First-principles data

crystal & functional & specific interfacial energy [J m-2] \\
\hline
Ru/BAs(001) metal-semiconductor junction & r2SCAN meta-GGA & 1.31 \\